| compound | system | functional | remark | result |
|---|---|---|---|---|
| a regular Ge-Ge bond near the interface of GeO2 on Ge(001) | 1.1 Å into the Ge from interface 1, total charge +1, reaction: Ge-H-Ge → Ge-Ge + H on a nearby anion | r²SCAN + harmonic transition-state theory | one path at one site in one model; more than one step, with one saddle converged; only H's modes are counted; no tunnelling; not checked against measurements | forward H/D kinetic isotope effect at 125 °C 2.2; forward H/D kinetic isotope effect at 400 °C 1.7 |
| Si dangling bond (backed by two Si and one O) near the interface of SiO2 on Si(001) (model 3) | 0.7 Å into the Si from interface 2, total charge 0, reaction: Si-H → bare Si + H in a nearby bond | r²SCAN + harmonic transition-state theory | one path at one site in one model; only H's modes are counted; no tunnelling; the same calculation in HSE06 missed its lab check | forward H/D kinetic isotope effect at 125 °C 2.0; forward H/D kinetic isotope effect at 400 °C 1.7; kinetic isotope effect on the reverse rate constant, kH/kD, at 125 °C 1.6; kinetic isotope effect on the reverse rate constant, kH/kD, at 400 °C 1.5 |
| unsaturated bond on a Si atom bonded to three O atoms, close to the interface of SiO2 on Si0.75Ge0.25(001) strained to match Si | 3.6 Å into the amorphous SiO2 from interface 2, total charge 0, reaction: Si-H → bare Si + H on a nearby anion | r²SCAN + harmonic transition-state theory | one path at one site in one model; only H's modes are counted; no tunnelling; the same calculation in HSE06 missed its lab check | forward H/D kinetic isotope effect at 125 °C 2.1; forward H/D kinetic isotope effect at 400 °C 1.7; kinetic isotope effect on the reverse rate constant, kH/kD, at 125 °C 3.8; kinetic isotope effect on the reverse rate constant, kH/kD, at 400 °C 2.4 |
| vacant O site near the boundary between non-crystalline SiO2 and non-crystalline InGaZnO4 (model 2) | 1.8 Å into the amorphous SiO2 from interface 2, total charge +1, reaction: H in the O vacancy → the vacancy + H on a nearby anion | r²SCAN + harmonic transition-state theory | one path at one site in one model; only H's modes are counted; no tunnelling; not checked against measurements | forward H/D kinetic isotope effect at 125 °C 2.5; forward H/D kinetic isotope effect at 400 °C 1.9; kinetic isotope effect on the reverse rate constant, kH/kD, at 125 °C 4.9; kinetic isotope effect on the reverse rate constant, kH/kD, at 400 °C 2.7 |
| regular near-interface C-C bond in SiO2/polar-face 4H-SiC (model 4) | 1.1 Å into the 4H-SiC from interface 1, the Si face, (0001), of 4H-SiC against SiO2, total charge 0, reaction: C-C + NH3 → C-NH2 + H-C | r²SCAN + harmonic transition-state theory | one path at one site in one model; only H's modes are counted, with one too many at the saddle; no tunnelling; not checked against measurements | forward H/D kinetic isotope effect at 125 °C 1.0; forward H/D kinetic isotope effect at 400 °C 1.0; kinetic isotope effect on the reverse rate constant, kH/kD, at 125 °C 0.8; kinetic isotope effect on the reverse rate constant, kH/kD, at 400 °C 0.9 |
| O-vacancy defect near the interface of an amorphous Al2O3 film on amorphous InGaZnO4 | 1.4 Å into the amorphous Al2O3 from interface 2, total charge 0, reaction: the O vacancy + H2 → 2 H on its cations | r²SCAN + harmonic transition-state theory | one path at one site in one model; only H's modes are counted; no tunnelling; not checked against measurements | forward H/D kinetic isotope effect at 125 °C 2.9; forward H/D kinetic isotope effect at 400 °C 2.3; kinetic isotope effect on the reverse rate constant, kH/kD, at 125 °C 1.9; kinetic isotope effect on the reverse rate constant, kH/kD, at 400 °C 1.6 |